Computed values

1. In4As3Sb [R3m], -0.5% biaxial strain in the (0001) plane: PET-OMAD-S (machine-learned potential) lowest zone-centre optic mode frequency (negative when imaginary) 29.87 cm-1
2. TaVPd$_{10}$ [#12]: PET-OMat-S (machine-learned potential) lowest zone-centre optic mode frequency (negative when imaginary) 67.02 cm-1
3. PbSiTeO$_{6}$ [#149]: r2SCAN lowest zone-centre optic mode frequency (negative when imaginary) 81.59 cm-1, average high-frequency dielectric constant 3.919, zero-frequency electronic refractive index (directional average) 1.980, birefringence Δn (n$_{e}$ − n$_{o}$) -0.004
4. KS$_{8}$ [#139]: MACE-MPA-0 (machine-learned potential) lowest zone-centre optic mode frequency (negative when imaginary) -109.3 cm-1
5. CsNaTe [#187]: PBEsol lowest zone-centre optic mode frequency (negative when imaginary) 47.30 cm-1, average high-frequency dielectric constant 4.380, zero-frequency electronic refractive index (directional average) 2.093
6. Zn$_{2}$SnSe$_{4}$ [#82]: r2SCAN lowest zone-centre optic mode frequency (negative when imaginary) 71.77 cm-1
7. Mg$_{3}$Cd$_{2}$HgTe$_{6}$ [#156]: r2SCAN lowest zone-centre optic mode frequency (negative when imaginary) 17.37 cm-1
8. IrPdCuGa [F-43m]: optPBE-vdW lowest zone-centre optic mode frequency (negative when imaginary) 134.7 cm-1
9. La2AsSb [P4/mmm]: r2SCAN lowest zone-centre optic mode frequency (negative when imaginary) 66.19 cm-1
10. Ba$_{2}$O$_{5}$I [#5]: SevenNet-0 (machine-learned potential) lowest zone-centre optic mode frequency (negative when imaginary) 70.86 cm-1
11. RbScTe$_{2}$ [#194]: r²SCAN+D3(BJ) lowest zone-centre optic mode frequency (negative when imaginary) 33.71 cm-1, average high-frequency dielectric constant 6.997, zero-frequency electronic refractive index (directional average) 2.645
12. WTiSi2 [Imm2]: PBEsol lowest zone-centre optic mode frequency (negative when imaginary) 94.77 cm-1
13. MgPb$_{3}$Ga$_{4}$O$_{10}$ [#1]: r2SCAN lowest zone-centre optic mode frequency (negative when imaginary) 47.30 cm-1, average high-frequency dielectric constant 4.245, zero-frequency electronic refractive index (directional average) 2.061
14. Ni$_{3}$Ag [#221], same cell size and shape as Ni$_{3}$In: PBEsol lowest zone-centre optic mode frequency (negative when imaginary) 125.9 cm-1
15. CsCuSe [Cmcm], +2.4% uniaxial strain along [100], other dimensions held: PBEsol lowest zone-centre optic mode frequency (negative when imaginary) 21.54 cm-1, average high-frequency dielectric constant 4.512, zero-frequency electronic refractive index (directional average) 2.124
16. Sr$_{2}$BN$_{2}$Cl [#166]: r2SCAN lowest zone-centre optic mode frequency (negative when imaginary) 54.63 cm-1